First-principles data

| Formula | System | Theory | Remark | Chlorine partial atomic charge (IAO scheme, ground state) [e] |
|---|---|---|---|---|
| SiO2 film on the Si(001) substrate | added Cl atom (bonded to 1 Si at 2.02 Å; 4.0 Å into the amorphous SiO2 from the interface) at an O dangling bond (backed by one Si) with Cl in place of the O (charge 0; 4.0 Å into the amorphous SiO2 from the interface) in a stack | HSE | one small model of the interface | -0.29 |